## Hf₀.₅Zr₀.₅O₂:(Al,W) in the polar Pca2₁ phase, on 12.5% and 6.25% of cation sites respectively, at zero stress, one Hf₁₃Zr₁₃Al₄W₂O₆₄ SQS realization, spatially uniform switching, roles of polar and spacer layers exchanged
r2SCAN+rVV10 results
remark: this method missed its lab check; another path to the same state is lower; real films switch at far lower fields
forward intrinsic coercive field (maximum-slope estimate from the switching path): 4.2 MV/cm
intrinsic switching field from the maximum slope of the energy path, backward: 7.9 MV/cm